compound	space group	functional	formation enthalpy [eV/atom]
CHfSbZr	P63mc	HSE06	-0.90